Computed values

With r2SCAN, we obtain for a neutral Se-on-Te antisite (site 1 of 2) in a sheet of Al8Te4SeS3 (32-atom cell) a height between the outermost atoms of 5.087 Å, a mean outward shift of the defect site's first shell of neighbours of -0.060 Å and a largest shift of a host atom of 0.089 Å.
Calculations on an arsenic-on-tellurium substitution (next to 3 Sb) in a sheet of BiSbSTe<sub>2</sub> (doped with 12.5% arsenic) with PBEsol yield a height between the outermost atoms of 6.985 Å, a mean distance from the doped site to its 3 nearest neighbours of 2.730 Å and a change in area per atom of -1.952 %.
With PBEsol, we obtain for a magnesium-on-vanadium substitution in a sheet of vanadium trichloride (doped with 12.5% magnesium) a height between the outermost atoms of 2.765 Å, a mean distance from the doped site to its 6 nearest neighbours of 2.469 Å and a change in area per atom of 4.538 %.
With PBEsol, we obtain for P substituting for Se in a sheet of MoSe2 (7.14% P) a height between the outermost atoms of 3.358 Å, a mean distance from the doped site to its 3 nearest neighbours of 2.367 Å and a change in area per atom of 0.316 %.
Calculations on a neutral vacant antimony site (site 1 of 3) in a sheet of BiSb<sub>3</sub>Se<sub>4</sub>Te<sub>2</sub> (cell size N<sub>atoms</sub> = 20) with r2SCAN yield a height between the outermost atoms of 7.381 Å, a mean outward shift of the defect site's first shell of neighbours of 0.051 Å and a largest shift of a host atom of 0.491 Å.
With PBE, we obtain for a neutral Ge-on-Cr antisite in a sheet of GeCr2SiSe6 (30-atom cell) a height between the outermost atoms of 3.396 Å, a mean outward shift of the defect site's first shell of neighbours of 0.131 Å and a largest shift of a host atom of 0.140 Å.
With PBE, we obtain for phosphorus on a lattice site in a sheet of carbon (doped with 12.5% phosphorus) a height between the outermost atoms of 0.735 Å, a mean distance from the doped site to its 3 nearest neighbours of 1.732 Å and a change in area per atom of 8.076 %.
Calculations on neutral antisite tellurium on the phosphorus sublattice (next to 4 Ti and 2 Zr) in a sheet of TiZrPTe<sub>2</sub> (cell size N<sub>atoms</sub> = 20) with PBE yield a height between the outermost atoms of 6.864 Å, a mean outward shift of the defect site's first shell of neighbours of 0.219 Å and a largest shift of a host atom of 0.229 Å.
With PBE, we obtain for As substituting for S in a sheet of WS2 (12.5% As) a height between the outermost atoms of 3.377 Å, a mean distance from the doped site to its 3 nearest neighbours of 2.586 Å and a change in area per atom of 1.357 %.
Calculations on a platinum-on-titanium substitution in a sheet of titanium(III) oxybromide (doped with 25% platinum) with r2SCAN yield a height between the outermost atoms of 5.955 Å, a mean distance from the doped site to its 4 nearest neighbours of 2.394 Å and a change in area per atom of -3.788 %.
Calculations on a sheet of MgI2O6 [P3] (1 layer) with PBE+D3(BJ) yield a height between the outermost atoms of 3.154 Å and a lattice constant a of 5.781 Å.
With PBEsol, we obtain for a neutral vacant arsenic site in a sheet of diarsenic triselenide (cell size N<sub>atoms</sub> = 30) a height between the outermost atoms of 3.322 Å, a mean outward shift of the defect site's first shell of neighbours of -0.234 Å and a largest shift of a host atom of 0.925 Å.
Calculations on neutral antisite selenium on the antimony sublattice (next to 1 Se and 5 Te) in a sheet of ordered Sb<sub>2</sub>Se<sub>0.5</sub>Te<sub>2.5</sub> (cell size N<sub>atoms</sub> = 20) with PBE yield a height between the outermost atoms of 7.394 Å, a mean outward shift of the defect site's first shell of neighbours of 0.113 Å and a largest shift of a host atom of 0.776 Å.
With PBE, we obtain for a neutral vacant arsenic site in a sheet of TaAsBr (cell size N<sub>atoms</sub> = 36) a height between the outermost atoms of 3.986 Å, a mean outward shift of the defect site's first shell of neighbours of -0.091 Å and a largest shift of a host atom of 0.385 Å.
Calculations on a phosphorus-on-sulfur substitution in a sheet of MoSTe (doped with 25% phosphorus) with PBEsol yield a height between the outermost atoms of 3.342 Å, a mean distance from the doped site to its 3 nearest neighbours of 2.385 Å and a change in area per atom of 1.977 %.
With PBEsol, we obtain for a neutral vacant sulfur site (next to 1 Mo and 2 W) in a sheet of ordered Mo<sub>0.5</sub>W<sub>0.5</sub>S<sub>2</sub> (cell size N<sub>atoms</sub> = 36) a height between the outermost atoms of 3.227 Å, a mean outward shift of the defect site's first shell of neighbours of -0.017 Å and a largest shift of a host atom of 0.084 Å.
With r2SCAN, we obtain for a scandium-on-titanium substitution in a sheet of titanium(IV) selenide (doped with 25% scandium) a height between the outermost atoms of 3.103 Å, a mean distance from the doped site to its 6 nearest neighbours of 2.658 Å and a change in area per atom of 2.030 %.
Calculations on a scandium-on-molybdenum substitution in a sheet of ordered W<sub>0.5</sub>Mo<sub>0.5</sub>S<sub>1.5</sub>Se<sub>0.5</sub> (doped with 25% scandium) with r2SCAN yield a height between the outermost atoms of 3.259 Å, a mean distance from the doped site to its 6 nearest neighbours of 2.564 Å and a change in area per atom of 3.988 %.
Calculations on a neutral Te-on-Bi antisite in a sheet of SrBiTe2F (20-atom cell) with PBEsol (remark: doubtful: the k-mesh, or the interpolation on it, may be too coarse) yield a height between the outermost atoms of 12.25 Å, a mean outward shift of the defect site's first shell of neighbours of -0.011 Å and a largest shift of a host atom of 0.060 Å.
Calculations on a nanosheet of brucite-type H<sub>2</sub>ZnO<sub>2</sub> (thickness of 3 layers) with r2SCAN+D3(BJ) yield a height between the outermost atoms of 13.05 Å and a mean spacing of the layers of 4.538 Å.
With PBE, we obtain for Cl substituting for S (site 1 of 3) in a sheet of NbMoS3Se (5.56% Cl) a height between the outermost atoms of 3.373 Å, a mean distance from the doped site to its 3 nearest neighbours of 2.538 Å and a change in area per atom of -0.029 %.
With PBEsol, we obtain for an arsenic-on-selenium substitution in a sheet of SnSeTe (doped with 14.3% arsenic) a height between the outermost atoms of 3.542 Å, a mean distance from the doped site to its 3 nearest neighbours of 2.679 Å and a change in area per atom of -1.265 %.
With PBEsol, we obtain for a sulfur-on-bromine substitution in a sheet of zirconium nitride bromide (doped with 25% sulfur) a height between the outermost atoms of 6.579 Å, a mean distance from the doped site to its 6 nearest neighbours of 2.874 Å and a change in area per atom of -1.168 %.
With LDA, we obtain for an antimony-on-titanium substitution in a sheet of titanium(IV) telluride (doped with 8.33% antimony) a height between the outermost atoms of 3.491 Å, a mean distance from the doped site to its 6 nearest neighbours of 2.930 Å and a change in area per atom of 3.458 %.
With PBE, we obtain for neutral antisite antimony on the tellurium sublattice (3-fold site) in a sheet of diantimony tritelluride (in-plane strain ε<sub>xx</sub> = ε<sub>yy</sub> = -2%, 45 atoms per cell) a height between the outermost atoms of 7.766 Å, a mean outward shift of the defect site's first shell of neighbours of -0.169 Å and a largest shift of a host atom of 0.174 Å.
With PBEsol, we obtain for a neutral W vacancy in a sheet of NbWS2Se2 (36-atom cell) a height between the outermost atoms of 3.523 Å, a mean outward shift of the defect site's first shell of neighbours of 0.005 Å and a largest shift of a host atom of 0.275 Å.
With LDA, we obtain for neutral antisite molybdenum on the tungsten sublattice (site 1 of 2) in a sheet of W<sub>2</sub>MoS<sub>6</sub> (cell size N<sub>atoms</sub> = 27) a height between the outermost atoms of 3.113 Å, a mean outward shift of the defect site's first shell of neighbours of -0.002 Å and a largest shift of a host atom of 0.004 Å.
Calculations on Ta substituting for Mo in a sheet of SnMoS4 (16.7% Ta) with PBEsol yield a height between the outermost atoms of 3.179 Å, a mean distance from the doped site to its 6 nearest neighbours of 2.465 Å and a change in area per atom of 0.734 %.
Calculations on Si substituting for Ga (site 2 of 3) in a sheet of GaTe (8.33% Si) with PBEsol yield a height between the outermost atoms of 5.451 Å, a mean distance from the doped site to its 4 nearest neighbours of 2.567 Å and a change in area per atom of 1.291 %.
With PBEsol, we obtain for a neutral Te vacancy (next to 6 Sb) in a sheet of GeSb2Te4 (28-atom cell) a height between the outermost atoms of 10.88 Å, a mean outward shift of the defect site's first shell of neighbours of -0.163 Å and a largest shift of a host atom of 0.383 Å.
With PBEsol, we obtain for a tin-on-indium substitution (site 3 of 3) in a sheet of ordered In<sub>0.75</sub>Ga<sub>0.25</sub>Se (doped with 8.33% tin) a height between the outermost atoms of 5.344 Å, a mean distance from the doped site to its 4 nearest neighbours of 2.709 Å and a change in area per atom of 1.167 %.
With rev-vdW-DF2, we obtain for a nanosheet of H<sub>2</sub>CoO<sub>2</sub> [P-3m1] (1 ML) a height between the outermost atoms of 4.104 Å and a lattice constant a of 3.075 Å.